Simulation summary

Calculations on Rb$_4$AuBr$_3$ (Cmmm) (lattice fixed to that of Cs$_4$AuBr$_3$) with vdW-DF-cx yield a calculated energy band gap of 3.45 eV.